First-principles data

Ga vacancy with added 2 H near the interface of amorphous SiO2 on amorphous InGaZnO4 (model 2), 2.4 angstroms inside the InGaZnO4 (amorphous) from interface 1 / r2SCAN (remark: one site in one model; a metastable level in HSE06; includes a wider rearrangement of the stack; the same calculation in HSE06 missed its lab check) / transition level above valence band of amorphous InGaZnO4 (0/-1): 0.16 eV